GeBr4 (space group I-42m), at 6 GPa by r²SCAN+D3(BJ) (remark: doubtful) → hole conductivity effective mass (directional harmonic mean) 0.675 m_e
GeSSe (space group Ima2, no. 46), on the lattice of SiSSe by optB88-vdW → hole conductivity effective mass (directional harmonic mean) 1.808 m_e
Al6N5As (space group R3), +1% biaxial strain in the (0001) plane, other dimensions held by TASK → hole conductivity effective mass (directional harmonic mean) 0.851 m_e
C10H4N2S2 (space group P21/c), +1% biaxial strain in the (010) plane by rVV10 → hole conductivity effective mass (directional harmonic mean) 2.729 m_e
AgP2BiSe6, sheet by AM05 (remark: doubtful) → hole conductivity effective mass (directional harmonic mean) 1.017 m_e
Nb2O5 (space group Pmma) by r²SCAN+rVV10 → hole conductivity effective mass (directional harmonic mean) 1.787 m_e
HfWO5 (space group C2/m, no. 12) by r²SCAN → hole conductivity effective mass (directional harmonic mean) 2.185 m_e
H3GaNF3 (space group Aem2, no. 39) by GLLB-SC (remark: doubtful) → hole conductivity effective mass (directional harmonic mean) 6.067 m_e